Formula  Symmetry  Functional  Result
monoclinic Au3Ag8Pd  P2/m, No. 10  r²SCAN  interband ε2 (0.5 eV) 112; interband ε2 (0.75 eV) 34; interband ε2 (1 eV) 13; interband ε2 (1.25 eV) 6.7; interband ε2 (1.5 eV) 5.0; interband ε2 (2 eV) 5.3
LiCoGa5  P4/mmm  r²SCAN  interband ε2 (3 eV) 25; interband ε2 (5 eV) 6.2
tetragonal Au2Er  I4/mmm, No. 139  r²SCAN  interband ε2 (0.5 eV) 7.1; interband ε2 (0.75 eV) 9.0; interband ε2 (1 eV) 9.0; interband ε2 (1.25 eV) 12; interband ε2 (1.5 eV) 17; interband ε2 (2 eV) 25
orthorhombic Pd2YbSi  Pnma, No. 62  r²SCAN  interband ε2 (3 eV) 11; interband ε2 (5 eV) 5.6
YMgAu4Al2  R-3m  r²SCAN  interband ε2 (0.5 eV) 90; interband ε2 (0.75 eV) 62; interband ε2 (1 eV) 54; interband ε2 (1.25 eV) 32; interband ε2 (1.5 eV) 19; interband ε2 (2 eV) 11
NiTeSe  Cm  r2SCAN+rVV10  interband ε2 (3 eV) 9.5; interband ε2 (5 eV) 3.7
Mg2Ni3Si2  Pmma  r²SCAN  interband ε2 (0.5 eV) 54; interband ε2 (0.75 eV) 38; interband ε2 (1 eV) 32; interband ε2 (1.25 eV) 28; interband ε2 (1.5 eV) 32; interband ε2 (2 eV) 18
hexagonal Al5InSr5  P-6m2, No. 187  r²SCAN  interband ε2 (0.5 eV) 50; interband ε2 (0.75 eV) 31; interband ε2 (1 eV) 34; interband ε2 (1.25 eV) 24; interband ε2 (1.5 eV) 20; interband ε2 (2 eV) 17
hexagonal Ir3Ni2Mg3B  P-62m, No. 189  r²SCAN  interband ε2 (0.5 eV) 76; interband ε2 (0.75 eV) 55; interband ε2 (1 eV) 37; interband ε2 (1.25 eV) 22; interband ε2 (1.5 eV) 17; interband ε2 (2 eV) 20
tetragonal Ga5RuMg4  I4mm, No. 107  r²SCAN  interband ε2 (3 eV) 17; interband ε2 (5 eV) 4.3
tetragonal RhNb2Ti  P4mm, No. 99  r²SCAN  interband ε2 (0.5 eV) 103; interband ε2 (0.75 eV) 85; interband ε2 (1 eV) 66; interband ε2 (1.25 eV) 50; interband ε2 (1.5 eV) 37; interband ε2 (2 eV) 25
HfGa3Al2  Cmmm  r²SCAN  interband ε2 (0.5 eV) 118; interband ε2 (0.75 eV) 81; interband ε2 (1 eV) 61; interband ε2 (1.25 eV) 54; interband ε2 (1.5 eV) 41; interband ε2 (2 eV) 28
InSnSb  P63mc  r2SCAN+rVV10  interband ε2 (3 eV) 14; interband ε2 (5 eV) 4.0
Au5As  P4/mmm  r²SCAN  interband ε2 (3 eV) 9.3; interband ε2 (5 eV) 6.2
monoclinic Au5Pd5Sc2  C2/m, No. 12  r²SCAN  interband ε2 (3 eV) 16; interband ε2 (5 eV) 6.0
Mg8Ag6In  R-3  r²SCAN  interband ε2 (0.5 eV) 85; interband ε2 (0.75 eV) 29; interband ε2 (1 eV) 23; interband ε2 (1.25 eV) 19; interband ε2 (1.5 eV) 16; interband ε2 (2 eV) 11